[r2SCAN] Sc3PtN (Pm-3m): formation energy = -1.41 eV per atom